DFT results

Task: estimate the rVV10 result for ordered PtS1.5Se0.5 (space group P3m1) (using the Zr2S3Se cell parameters) (remark: without LO-TO splitting).
Answer: highest phonon wavenumber at q = 0 (without LO–TO splitting) 305 cm-1

Task: estimate the PBEsol result for L12 Ni3Pd (space group Pm-3m).
Answer: a-axis lattice constant 3.587 Å, D_calc 10.16 g cm⁻³ and average distance from each atom to its closest neighbor 2.536 Å

Task: estimate the LAK result for YInAl2As4 (space group P4/mmm).
Answer: DOS near EF (about ±0.2 eV) 0.303 states/eV per atom

Task: estimate the PBEsol result for Sr3Hf2SnO9 (space group P-3m1).
Answer: theoretical min. direct gap 4.503 eV